{"formula": "film of cubic Ag(111) on triclinic Mg2V2O7(010)", "xc": "r²SCAN+rVV10 with HSE06 band edges", "remark": "this method failed a lab check: a barrier's change between two metals on one substrate", "electron barrier [eV]": 0.512, "hole barrier [eV]": 3.71}
{"formula": "CdCl2/CdI2 vdW heterojunction", "xc": "r²SCAN+rVV10 with HSE06 band edges", "electron barrier from the lower sheet into the upper [eV]": -0.0149}
{"formula": "cubic PrMg(110)/tetragonal WSi2(110) stack", "xc": "r²SCAN+rVV10", "work of separation [J/m²]": 2.84, "shortest distance across [Å]": 2.70, "contact potential [eV]": -0.816}
{"formula": "cubic Cr(100)/cubic Pd(100) stack, coincidence cell 4", "xc": "r²SCAN+rVV10", "work of separation [J/m²]": 3.78, "shortest distance across [Å]": 2.43, "contact potential [eV]": -1.34}